{"formula": "C12H11BNF3", "sg": "P1", "xc": "HSE06 hybrid DFT", "computed least direct gap [eV]": 2.63}
{"formula": "NaPO2F2", "sg": "C2/c", "xc": "HSE06 hybrid DFT", "computed least direct gap [eV]": 7.46}
{"formula": "GaCuLi2F6", "sg": "Pnnm", "xc": "HSE06 hybrid DFT", "computed least direct gap [eV]": 3.59, "computed band gap with spin-orbit coupling [eV]": 3.57}
{"formula": "Bi2AgLiO4", "sg": "Iba2", "xc": "HSE06 hybrid DFT", "computed least direct gap [eV]": 2.40}
{"formula": "Cr2Ga3La3O12", "sg": "Ia-3d", "xc": "HSE06 hybrid DFT", "computed least direct gap [eV]": 4.48, "computed band gap with spin-orbit coupling [eV]": 4.44}
{"formula": "AlBi3O6", "sg": "Cmc21", "xc": "r2SCANh", "computed least direct gap [eV]": 4.11, "computed band gap with spin-orbit coupling [eV]": 3.22, "density [g/cm³]": 8.22, "energy above competing phases [meV/atom]": 95}
{"formula": "W2AlLiSi3N8", "sg": "Cm", "xc": "HSE06 hybrid DFT", "computed least direct gap [eV]": 2.31, "computed band gap with spin-orbit coupling [eV]": 2.22}
{"formula": "PdBe2S3", "sg": "P-4m2", "xc": "HSE06 hybrid DFT", "computed least direct gap [eV]": 2.73, "density [g/cm³]": 3.88}
{"formula": "BiKF4", "sg": "Pnma", "xc": "HSE06 hybrid DFT", "computed least direct gap [eV]": 6.43}
{"formula": "Bi2PTe3I2Br", "sg": "Cm", "xc": "HSE06 hybrid DFT", "computed least direct gap [eV]": 1.49}
{"formula": "Al4Mg3C4S", "sg": "R-3m", "xc": "HSE06 hybrid DFT", "computed least direct gap [eV]": 3.70}
{"formula": "Ru4ThAs10P2", "sg": "Imm2", "xc": "HSE06 hybrid DFT", "computed least direct gap [eV]": 0.89}
{"formula": "CuHg2GaTe4", "sg": "Pmn21", "xc": "HSE06 hybrid DFT", "computed least direct gap [eV]": 0.64}
{"formula": "Al4GeO8", "sg": "P-4m2", "xc": "HSE06 hybrid DFT", "computed least direct gap [eV]": 5.75, "computed band gap with spin-orbit coupling [eV]": 5.75}
{"formula": "Nb3ScO6", "sg": "R32", "xc": "HSE06 hybrid DFT", "computed least direct gap [eV]": 2.13, "computed band gap with spin-orbit coupling [eV]": 1.73, "density [g/cm³]": 5.87, "energy above competing phases [meV/atom]": 18}
{"formula": "PbDyBi3Si3O13", "sg": "P63", "xc": "HSE06 hybrid DFT", "remark": "4f levels left out", "computed least direct gap [eV]": 5.11}